| Compound | Symmetry | Functional | Remark | Energy of mixing ΔE$_{mix}$ (reference states: Al$_5$N$_3$As$_2$ and Ga$_5$N$_3$As$_2$, both in space group C2) [meV atom⁻¹] |
|---|---|---|---|---|
| Al4GaN3As2 | P1 | PBE0 | doubtful: it includes the strain energy of another functional's geometry | 16.60 |